Calculated properties

formula  symmetry  functional  average volume per atom [Å³ per atom]
RbGeCl5  Imm2  r2SCAN+rVV10  33.3
ReH2Cl6  C2/c  r2SCAN+rVV10  21.9
NbV5Mo6  Immm  r²SCAN  14.7
LiHgInBr4  C2/m  r2SCAN+rVV10  33.0
LaPuO2I2  P4mm  r2SCAN+rVV10  25.6
CuCdSnO4  Imma  r²SCAN  12.8
NpO(SO4)  C2/c  r2SCAN+U  16.0
Na6At5Cl  C2/m  r2SCAN+rVV10  33.4
BaRh5P3  Cmcm  r²SCAN  16.4
Y4Mg3Ni  P4/mmm  r²SCAN  25.4
La2Pt4ZnGe3  P-4m2  r²SCAN  19.4
Ba2PtCmO6  Fm-3m  r²SCAN  15.0
Ba2GeTe5  Pnma  r2SCAN+rVV10  35.5
CoAuTe4  C2/m  r2SCAN+rVV10  24.4
V5Mo3  P4/mmm  r²SCAN  14.0
Tb7FeI12  R-3  r2SCAN+rVV10  36.4
Heusler Co2NbAl  Fm-3m  r²SCAN  13.1
C18H14Cl2PdS2  P-1  r2SCAN+rVV10  11.6
YAuZn  P-62m  r²SCAN  20.6
EuFe2Cl8  P2/c  r2SCAN+U+rVV10  26.7
AgAsS3  Pnma  r2SCAN+rVV10  24.3
Cs2In2Bi2O  C2/m  r2SCAN+rVV10  34.2
TaVB4  P6/mmm  r²SCAN  8.5
Ca2GeSi  P2_1/m  r²SCAN  24.1